CoIr2In3 in P-3m1, in the CoNi2In3 lattice
functional: HSE06
calculated band gap: 0.00 eV

M-carbon (C)
functional: GLLB-SC
calculated band gap: 4.71 eV
measured: C (phase not stated): band gap = 5.47 eV (300 K)